DFT results

At the DFT (LDA) level, Ag2Zn3Ga3 in R32 shows a near-Fermi-level density of states (DOS, window half-width ≈ 0.2 eV) of 0.170 states/eV per atom.
According to HISS, A15 RhCr₃ in Pm3̄n (biaxially strained by +1% in the (001) plane) has a near-Fermi-level density of states (DOS, window half-width ≈ 0.2 eV) of 0.738 states/eV per atom, a strain energy of 4.296 meV atom⁻¹ and an average of the two in-plane principal stresses (tension taken as positive) of 5.592 GPa.
According to DFT (r2SCAN), cubic tantalum mononitride (P = 7.5 GPa) has a near-Fermi-level density of states (DOS, window half-width ≈ 0.2 eV) of 0.389 states/eV per atom and an average band velocity magnitude at EF of 10.38 10⁵ m/s.
According to hybrid DFT (HSE06), Sc₃AsSeS in Imm2 (biaxially strained by -0.5% in the (001) plane) has a near-Fermi-level density of states (DOS, window half-width ≈ 0.2 eV) of 0.355 states/eV per atom.
According to DFT (r2SCAN), Cu3Ge in Pm-3m has a near-Fermi-level density of states (DOS, window half-width ≈ 0.2 eV) of 0.298 states/eV per atom and an average band velocity magnitude at EF of 10.32 10⁵ m/s.
At the WC level, Ni₄Co₃Hf₂ in C2/m (biaxially strained by -2.4% in the (010) plane) shows a near-Fermi-level density of states (DOS, window half-width ≈ 0.2 eV) of 0.942 states/eV per atom, a spin polarization near EF of -26.84 % and a maximum atom-resolved spin moment of 1.025 μB.
At the DFT-PBEsol level, AuCu3 in Pmm2 shows a near-Fermi-level density of states (DOS, window half-width ≈ 0.2 eV) of 0.294 states/eV per atom and an average band velocity magnitude at EF of 9.326 10⁵ m/s.
According to DFT (r2SCAN), MoP in P-6m2 (+2% biaxial strain in the (11-20) plane, other dimensions held) has a near-Fermi-level density of states (DOS, window half-width ≈ 0.2 eV) of 0.395 states/eV per atom, an average band velocity magnitude at EF of 6.095 10⁵ m/s, a strain energy of 20.31 meV atom⁻¹ and an average of the two in-plane principal stresses (tension taken as positive) of 10.75 GPa.
At the DFT (r2SCAN) level, Sc₂S in P6₃mc (P = 1 GPa) shows a near-Fermi-level density of states (DOS, window half-width ≈ 0.2 eV) of 0.891 states/eV per atom.
According to DFT (r2SCAN), FeRuBi₂O₆ in P4/mmm (P = 10 GPa) has a near-Fermi-level density of states (DOS, window half-width ≈ 0.2 eV) of 0.236 states/eV per atom, a spin polarization near EF of -56.12 % and a maximum atom-resolved spin moment of 3.962 μB.
According to hybrid DFT (HSE06), AlGaCo in P4₂/mmc (+3% axial strain along [001] at fixed cross-section) has a near-Fermi-level density of states (DOS, window half-width ≈ 0.2 eV) of 0.323 states/eV per atom.
According to DFT (r2SCAN), NpCuNO in P4/nmm has a near-Fermi-level density of states (DOS, window half-width ≈ 0.2 eV) of 0.121 states/eV per atom, a spin polarization near EF of 99.83 % and a maximum atom-resolved spin moment of 3.090 μB.
At the hybrid DFT (HSE06) level, Al₂CoIr in P4/mmm (under biaxial strain of +3% in the (001) plane, other dimensions fixed) shows a near-Fermi-level density of states (DOS, window half-width ≈ 0.2 eV) of 0.213 states/eV per atom, a spin polarization near EF of -2.99 % and a maximum atom-resolved spin moment of 1.242 μB.
According to DFT (r2SCAN), V₃B₄ in Immm (+4.5% shear, axes [001] and [010]) has a near-Fermi-level density of states (DOS, window half-width ≈ 0.2 eV) of 0.388 states/eV per atom, a strain energy of 12.71 meV atom⁻¹ and a shearing stress (τ) of 10.68 GPa.
At the mBEEF level, CdAgY₂ in P4/mmm (biaxially strained by +3.6% in the (001) plane) shows a near-Fermi-level density of states (DOS, window half-width ≈ 0.2 eV) of 0.691 states/eV per atom, an average band velocity magnitude at EF of 4.404 10⁵ m/s and an average of the two in-plane principal stresses (tension taken as positive) of 3.381 GPa.
According to DFT-PBEsol, PtCoSi₂ in Pmc2₁ has a near-Fermi-level density of states (DOS, window half-width ≈ 0.2 eV) of 0.231 states/eV per atom, a VRH shear modulus G of 102.5 GPa, an isotropic Young's modulus in the Voigt–Reuss–Hill (VRH) scheme of 264.0 GPa, a Poisson's ratio (Voigt–Reuss–Hill average) of 0.287, a polycrystalline longitudinal elastic wave velocity vl of 5.900 km s⁻¹ and a transverse elastic wave velocity in the polycrystal of 3.224 km s⁻¹.
According to DFT-PBEsol, Ni2CoTaO6 in R3 has a near-Fermi-level density of states (DOS, window half-width ≈ 0.2 eV) of 0.679 states/eV per atom, a spin polarization near EF of -85.01 % and a maximum atom-resolved spin moment of 2.620 μB.
At the DFT-PBEsol level, MnIrCoPb in F-43m (on the lattice of MnIrCoGe) shows a near-Fermi-level density of states (DOS, window half-width ≈ 0.2 eV) of 0.323 states/eV per atom, an average band velocity magnitude at EF of 5.316 10⁵ m/s, a spin polarization near EF of 38.93 %, a VRH shear modulus G of 81.24 GPa, an isotropic Young's modulus in the Voigt–Reuss–Hill (VRH) scheme of 228.0 GPa and a C11 of 435.1 GPa.
According to DFT (LDA), Al₂RhIr₂MnZr₂ in P4̄m2 has a near-Fermi-level density of states (DOS, window half-width ≈ 0.2 eV) of 0.293 states/eV per atom.
At the MS-B86bl level, Hg₄Sr₂Ba in Immm (biaxially strained by -4.5% in the (001) plane) shows a near-Fermi-level density of states (DOS, window half-width ≈ 0.2 eV) of 0.715 states/eV per atom.
At the DFT-PBEsol level, Sn2CdBi2 in I4/mmm shows a near-Fermi-level density of states (DOS, window half-width ≈ 0.2 eV) of 0.508 states/eV per atom.
According to SOGGA11, Cu₃V in Pmmn has a near-Fermi-level density of states (DOS, window half-width ≈ 0.2 eV) of 0.707 states/eV per atom and a total energy with respect to the Fm3̄m structure of -8.49 meV atom⁻¹.
At the DFT (r2SCAN) level, Nb₄Ge₃ in I4/mmm (at the lattice parameters of Nb₄Sn₃) shows a near-Fermi-level density of states (DOS, window half-width ≈ 0.2 eV) of 0.727 states/eV per atom.
At the DFT-PBEsol level, Co₃MnSc₂ in P3̄m1 (at the lattice parameters of Sc₂MnRh₃) shows a near-Fermi-level density of states (DOS, window half-width ≈ 0.2 eV) of 0.627 states/eV per atom, a spin polarization near EF of 2.02 % and a maximum atom-resolved spin moment of 3.264 μB.